Q: What does r2SCAN+rVV10 give for ZnGa(CN2)N (P-421m)?
A: The E_f is -0.33 eV per atom.

Q: What does r2SCAN meta-GGA give for Co2Ga3 (I4/mmm)?
A: The calculated energy gap is 0.00 eV.